Relaxed structures from a DFT study of the reaction In(CH3)3(g) + H* → In(CH3)2* + CH4(g) (exchange with a surface group; the molecule's C atom bonds to the surface group's H atom, and the rest of the molecule stays on the surface) at a surface N atom on H-covered InN(000-1)

They can include metastable forms and reference structures, such as a clean host or a free molecule. Learned potentials proposed many of the starting structures, and made any amorphous part.

A slab (C3H36In49N51), relaxed in r2SCAN+rVV10 with the first 45 atoms held:
139
Lattice="12.2549 0 0 -6.1275 10.6131 0 0 0 27.5" pbc="T T F"
H 3.659 0.852 6
H 9.687 2.743 6
H -1.092 3.481 6
H -2.468 4.389 6
H 3.56 6.281 6
H 5.036 7.019 6
H 3.659 7.927 6
H -2.567 9.818 6
H -1.092 10.556 6
N 4.085 0 6.337
N -2.042 3.538 6.337
N 4.085 7.075 6.337
H 10.213 0 6.707
H 1.021 1.769 6.707
H 7.149 1.769 6.707
H 4.085 3.538 6.707
H 1.021 5.307 6.707
H 7.149 5.307 6.707
H -2.043 7.075 6.707
H -5.106 8.844 6.707
H 1.021 8.844 6.707
In 4.085 0 8.457
In 10.213 0 8.457
In 1.021 1.769 8.457
In 7.149 1.769 8.457
In -2.042 3.538 8.457
In 4.085 3.538 8.457
In 1.021 5.307 8.457
In 7.149 5.307 8.457
In -2.043 7.075 8.457
In 4.085 7.075 8.457
In -5.106 8.844 8.457
In 1.021 8.844 8.457
N 2.042 0 9.145
N 8.17 0 9.145
N -1.021 1.769 9.145
N 5.106 1.769 9.145
N 2.042 3.538 9.145
N 8.17 3.538 9.145
N -1.021 5.307 9.145
N 5.106 5.307 9.145
N -4.085 7.075 9.145
N 2.042 7.075 9.145
N -1.021 8.844 9.145
N 5.106 8.844 9.145
In 2.051 0 11.308
In 8.17 0 11.29
In -1.026 1.777 11.308
In 5.102 1.762 11.308
In 2.043 3.538 11.291
In 8.179 3.538 11.308
In -1.026 5.299 11.308
In 5.104 5.31 11.304
In -4.085 7.076 11.291
In 2.047 7.076 11.304
In 5.104 8.841 11.304
In -1.025 8.851 11.308
N 4.085 0 12.026
N 10.214 -0.001 12.001
N 1.02 1.769 11.998
N 7.149 1.77 11.998
N -2.042 3.538 12.032
N 4.086 3.54 12.002
N 1.021 5.309 12.001
N 7.147 5.306 12.001
N -2.042 7.075 11.998
N 4.085 7.076 12.014
N 1.022 8.843 12.002
N 7.147 8.845 12.002
In 4.085 0 14.192
In 10.221 0.002 14.153
In 1.013 1.758 14.151
In 7.144 1.781 14.151
In -2.043 3.538 14.198
In 4.094 3.537 14.154
In 1.015 5.313 14.153
In 7.146 5.298 14.153
In -2.029 7.074 14.151
In 4.085 7.076 14.167
In 1.016 8.838 14.154
In -5.109 8.853 14.154
N 2.029 0 14.869
N 8.17 0.002 14.86
N 5.113 1.78 14.869
N 11.238 1.756 14.878
N 2.041 3.537 14.86
N 8.157 3.54 14.878
N -1.013 5.317 14.878
N 5.107 5.308 14.876
N -4.083 7.075 14.86
N 2.043 7.074 14.875
N -1.015 8.833 14.869
N 5.105 8.845 14.876
In 2.12 0 17.04
In 8.164 0.009 16.992
In 5.067 1.701 17.039
In 11.192 1.833 17.048
In 2.038 3.528 16.991
In 8.247 3.542 17.048
In -1.056 5.239 17.048
In 5.081 5.346 17.029
In -4.074 7.077 16.992
In 2.089 7.078 17.028
In 5.085 8.803 17.029
In -1.06 8.912 17.04
N 4.084 3.536 17.644
N -5.104 8.845 17.645
N 1.02 8.846 17.645
N 4.085 0 17.721
N 1.015 1.76 17.667
N 7.144 1.78 17.667
N -2.042 3.538 17.732
N 1.027 5.306 17.667
N 7.146 5.313 17.668
N -2.031 7.075 17.667
N 4.082 10.608 17.667
N 4.085 7.076 17.754
H 1.03 1.775 18.689
H 7.149 1.759 18.689
H 4.083 3.554 18.666
H 1.046 5.296 18.689
H 7.145 5.335 18.689
H -2.052 7.081 18.688
H 1.037 8.838 18.666
H 7.136 8.835 18.666
H 4.065 10.597 18.689
In 4.082 7.075 20.019
H 5.468 4.583 20.067
H 1.23 7.122 20.062
H 5.55 9.518 20.058
H 3.804 4.351 20.635
C 4.657 5.035 20.646
C 2.026 7.59 20.649
H 6.579 8.2 20.649
C 5.559 8.596 20.646
H 1.859 8.671 20.654
H 5.003 5.092 21.682
H 1.901 7.247 21.68
H 5.326 8.876 21.677

A slab (C3H36In49N51), relaxed in r2SCAN+rVV10 with the first 45 atoms held:
139
Lattice="12.2549 0 0 -6.1275 10.6131 0 0 0 27.5" pbc="T T F"
H 3.659 0.852 6
H 9.687 2.743 6
H -1.092 3.481 6
H -2.468 4.389 6
H 3.56 6.281 6
H 5.036 7.019 6
H 3.659 7.927 6
H -2.567 9.818 6
H -1.092 10.556 6
N 4.085 0 6.337
N -2.042 3.538 6.337
N 4.085 7.075 6.337
H 10.213 0 6.707
H 1.021 1.769 6.707
H 7.149 1.769 6.707
H 4.085 3.538 6.707
H 1.021 5.307 6.707
H 7.149 5.307 6.707
H -2.043 7.075 6.707
H -5.106 8.844 6.707
H 1.021 8.844 6.707
In 4.085 0 8.457
In 10.213 0 8.457
In 1.021 1.769 8.457
In 7.149 1.769 8.457
In -2.042 3.538 8.457
In 4.085 3.538 8.457
In 1.021 5.307 8.457
In 7.149 5.307 8.457
In -2.043 7.075 8.457
In 4.085 7.075 8.457
In -5.106 8.844 8.457
In 1.021 8.844 8.457
N 2.042 0 9.145
N 8.17 0 9.145
N -1.021 1.769 9.145
N 5.106 1.769 9.145
N 2.042 3.538 9.145
N 8.17 3.538 9.145
N -1.021 5.307 9.145
N 5.106 5.307 9.145
N -4.085 7.075 9.145
N 2.042 7.075 9.145
N -1.021 8.844 9.145
N 5.106 8.844 9.145
In 2.047 0 11.304
In 8.17 0 11.29
In -1.025 1.777 11.308
In 5.104 1.765 11.304
In 2.043 3.538 11.29
In 8.179 3.538 11.308
In -1.026 5.299 11.308
In 5.103 5.313 11.308
In -4.085 7.076 11.29
In 2.05 7.076 11.308
In -1.023 8.848 11.304
In 5.103 8.838 11.308
N 4.085 0 12.014
N 10.213 0.001 11.998
N 1.022 1.767 12.002
N 7.147 1.77 12.001
N -2.042 3.538 12.032
N 4.086 3.537 12.002
N 1.02 5.307 11.998
N 7.149 5.306 11.998
N -2.041 7.077 12.001
N 4.085 7.076 12.026
N -5.105 8.846 12.002
N 1.02 8.844 12.002
In 4.085 0 14.167
In 10.226 0.002 14.15
In 1.016 1.763 14.153
In 7.147 1.778 14.153
In -2.042 3.538 14.198
In 4.093 3.54 14.155
In 1.013 5.317 14.151
In 7.144 5.295 14.151
In -2.034 7.073 14.153
In 4.085 7.076 14.19
In 1.019 8.837 14.154
In -5.111 8.851 14.155
N 2.043 0.001 14.876
N 8.172 0.002 14.861
N -1.012 1.759 14.878
N 5.107 1.768 14.875
N 2.04 3.539 14.862
N 8.157 3.536 14.878
N -1.016 5.319 14.878
N 5.113 5.296 14.869
N -4.085 7.073 14.862
N 2.03 7.075 14.869
N -1.022 8.844 14.875
N 5.112 8.856 14.868
In 8.181 0 16.993
In 5.081 1.731 17.028
In -1.056 1.837 17.048
In 2.037 3.548 16.994
In 8.247 3.535 17.048
In -1.062 5.242 17.049
In 5.069 5.375 17.039
In 2.122 7.074 17.038
In 8.164 7.066 16.994
In 5.066 8.778 17.038
In -1.041 8.886 17.028
In -4.038 10.611 17.029
N 4.084 3.541 17.643
N 1.025 8.844 17.642
N 7.147 8.843 17.643
N 10.224 0.001 17.669
N 1.028 1.769 17.667
N 7.146 1.764 17.666
N -2.042 3.538 17.734
N 1.015 5.317 17.67
N 7.144 5.296 17.67
N -2.045 7.081 17.666
N 4.086 7.076 17.723
N 4.086 0 17.752
H 7.143 1.744 18.687
H 1.046 1.777 18.689
H 4.084 3.523 18.664
H 1.029 5.305 18.692
H 7.148 5.314 18.692
H -2.061 7.094 18.688
H -5.093 8.851 18.664
H 1.01 8.854 18.663
H 4.078 10.608 18.691
H 5.487 2.485 20.04
H -0.577 8.157 20.043
In -2.035 10.61 20.015
H -4.885 10.591 20.076
C 4.682 2.038 20.63
H 3.831 2.725 20.625
H -4.266 9.004 20.573
C -0.562 9.079 20.631
H 0.46 9.471 20.628
C -4.091 10.083 20.632
H 5.04 1.986 21.662
H -0.789 8.796 21.663
H -4.211 10.364 21.681

A slab (C2H32In49N51), relaxed in r2SCAN+rVV10 with the first 45 atoms held:
134
Lattice="12.2549 0 0 -6.1275 10.6131 0 0 0 27.5" pbc="T T F"
H 3.659 0.852 6
H 9.687 2.743 6
H -1.092 3.481 6
H -2.468 4.389 6
H 3.56 6.281 6
H 5.036 7.019 6
H 3.659 7.927 6
H -2.567 9.818 6
H -1.092 10.556 6
N 4.085 0 6.337
N -2.042 3.538 6.337
N 4.085 7.075 6.337
H 10.213 0 6.707
H 1.021 1.769 6.707
H 7.149 1.769 6.707
H 4.085 3.538 6.707
H 1.021 5.307 6.707
H 7.149 5.307 6.707
H -2.043 7.075 6.707
H -5.106 8.844 6.707
H 1.021 8.844 6.707
In 4.085 0 8.457
In 10.213 0 8.457
In 1.021 1.769 8.457
In 7.149 1.769 8.457
In -2.042 3.538 8.457
In 4.085 3.538 8.457
In 1.021 5.307 8.457
In 7.149 5.307 8.457
In -2.043 7.075 8.457
In 4.085 7.075 8.457
In -5.106 8.844 8.457
In 1.021 8.844 8.457
N 2.042 0 9.145
N 8.17 0 9.145
N -1.021 1.769 9.145
N 5.106 1.769 9.145
N 2.042 3.538 9.145
N 8.17 3.538 9.145
N -1.021 5.307 9.145
N 5.106 5.307 9.145
N -4.085 7.075 9.145
N 2.042 7.075 9.145
N -1.021 8.844 9.145
N 5.106 8.844 9.145
In 2.055 0.001 11.318
In 8.172 0.001 11.298
In 5.103 1.753 11.304
In 11.232 1.766 11.312
In 2.035 3.535 11.287
In 8.182 3.523 11.303
In -1.027 5.3 11.309
In 5.105 5.308 11.307
In -4.08 7.089 11.286
In 2.037 7.077 11.3
In 5.105 8.849 11.297
In -1.026 8.863 11.312
N 1.02 1.766 12.009
N 7.142 1.765 12.017
N -2.038 3.531 12.021
N 4.082 3.528 11.975
N 1.021 5.308 12.003
N 7.164 5.306 11.957
N -2.037 7.082 11.993
N 4.081 7.086 11.983
N 1.021 8.846 12.008
N 7.141 8.849 12.017
N 4.086 10.607 12.029
N 4.085 0.005 12.061
In 4.077 3.503 14.121
In 7.199 5.3 14.095
In -2.02 7.092 14.145
In 4.073 7.101 14.124
In 4.09 0.024 14.241
In 1.018 1.758 14.167
In 7.115 1.779 14.177
In 10.22 3.52 14.183
In 1.016 5.305 14.157
In 1.013 8.845 14.16
In 7.127 8.856 14.173
In 4.094 10.597 14.188
N 5.126 5.309 14.678
N -1.025 5.315 14.849
N -4.076 7.085 14.841
N 8.164 0.005 14.883
N 11.241 1.745 14.887
N 2.043 3.535 14.869
N 8.165 3.533 14.854
N 2.044 7.078 14.867
N -1.01 8.844 14.891
N -4.105 10.606 14.895
N 5.101 1.806 14.964
N 5.093 8.819 14.954
In 5.14 5.285 16.775
In 8.153 0.018 17.013
In 2.107 3.548 17.022
In 8.262 3.522 17.022
In -1.076 5.23 17.013
In -4.058 7.087 16.97
In 2.099 7.052 17.016
In 2.112 0.001 17.063
In -1.043 1.813 17.055
In 5.048 8.7 17.127
In -1.048 8.947 17.059
In 5.005 1.837 17.193
N 7.163 5.307 17.544
N 0.99 5.307 17.611
N 4.084 0.034 17.744
N 1.034 1.778 17.677
N 7.135 1.788 17.699
N 10.219 3.52 17.729
N -2.02 7.09 17.655
N 1.043 8.829 17.678
N 7.138 8.828 17.693
N 4.087 10.571 17.692
N 4.086 3.719 17.814
N 4.086 6.888 17.8
H 0.983 5.298 18.63
H 7.057 5.313 18.558
H 1.052 1.801 18.699
H 7.197 1.796 18.72
H -2.05 7.07 18.676
H -5.061 8.799 18.713
H 1.054 8.833 18.7
H 4.055 10.609 18.713
In 4 5.285 19.495
H 6.454 6.244 20.373
H 1.507 4.455 20.453
H 6.489 4.468 20.453
H 1.582 6.23 20.497
C 5.873 5.354 20.623
C 2.152 5.312 20.66
H 2.426 5.274 21.716
H 5.64 5.398 21.689
